amorphous indium zinc oxide with an atomic In:Zn ratio of 1:5, Zn atom (bonded to 4 O; 3.86 Å from the defect) at an O vacancy holding one H (charge -1; as H on metal; the missing O was bonded to 1 In and 3 Zn; nearest metals Zn at 1.8 Å, Zn at 2.2 Å, In at 2.3 Å, Zn at 2.5 Å and Zn at 3.1 Å) by r2SCAN (remark: not checked against measurements; a learned potential made the glass; it may ionize in a larger cell; metals trap two of the electrons, and in HSE06 such forms are almost never as stable as charge +1; without the cell's charged background, about 0.2 eV higher per unit of positive charge; with the core hole its sign may differ) -> initial-state ΔBE(Zn 1s) vs. the Zn mean in the defect-free film 0.30 eV, initial-state ΔBE(Zn 1s) vs. the same atom without the defect 0.09 eV
C2H4 adsorbed on Si(110), with one H on each top Si atom, coverage 0.80 per nm², reacted: C2H5 (with H from the surface, on Si) by r2SCAN+rVV10 (remark: not checked against measurements; other products may be lower) -> reactive adsorption energy E_ads vs. gas-phase adsorbate (more negative = stronger binding) -1.57 eV
bare Cu(111) surface, C atom (in C6H6N; bonded to H and 2 C; one of 4 alike) of the adsorbed product of the step aniline → NHPh* + H* (aniline dissociates at a bond to H), surface concentration Γ = 1.14 nm⁻² by PBEsol ΔSCF on r2SCAN+rVV10 geometries (remark: not checked against measurements; the product may have lower forms) -> C 1s XPS chemical shift, vacuum-referenced by adding the adsorbate-free surface's work function, with respect to C bound to H and 2 C in gas-phase aniline (1.39 and 1.40 Å from its heavy neighbours) -0.84 eV
hydrogen interstitial (H_i) in amorphous Ga-Zn oxide with Ga:Zn = 1:1, 162-atom model no. 2, E_F = E_CBM, chemical potential from ½H₂ by HSE06 (relaxed in HSE06) (remark: a learned potential made the glass; not checked against measurements) -> most-stable-site formation energy (charge -1, only hydridic H counted at -1) -0.23 eV
amorphous indium zinc oxide with an atomic In:Zn ratio of 1:1, O atom (bonded to 3 In and 1 Zn; 2.90 Å from the defect) at an O vacancy holding two H (charge +2; as one H on metal and a hydroxyl; the missing O was bonded to 3 In and 1 Zn; nearest metals Zn at 1.9 Å, In at 2.2 Å, In at 2.2 Å, In at 2.7 Å and Zn at 3.3 Å) by LAK on r2SCAN geometries (remark: such values missed their lab check; a learned potential made the glass; the structure isn't a minimum in HSE06) -> nuclear quadrupole coupling constant C_Q of ¹⁷O 3.44 MHz
clean (0001)-oriented α-Al₂O₃ surface, N atom (bonded to 3 H, and to Al of the surface) of intact adsorbed NH3, surface concentration Γ = 0.73 nm⁻² by PBEsol ΔSCF on r2SCAN+rVV10 geometries (remark: not checked against measurements) -> shift in N 1s core ionisation energy relative to nitrogen attached to 3 H in NH₃ gas 1.76 eV
Mo2N (space group I41/amd), Ni on Mo's site, rich limits set by the pure elements or spontaneous vacancies, ignoring other compounds by r2SCAN (remark: not checked against measurements; the host's order may not be its lowest; the perfect host can distort, which makes this less sure; may not be converged with the cell's size) -> Ni impurity formation energy in the Mo-rich limit, referenced to bulk Ni -0.06 eV, Ni impurity formation energy in the N-rich limit, referenced to bulk Ni -0.08 eV
Zn and Hf co-doped wurtzite Al₀.₇₅Sc₀.₂₅N (8.33% and 8.33% of cation sites, respectively), no applied stress, one SQS realization with cell contents Al₂₈Sc₁₂Hf₄Zn₄N₄₈ by r2SCAN -> ε_⊥(0) relative to c at fixed strain 9.85, static k value along c at fixed strain 13.85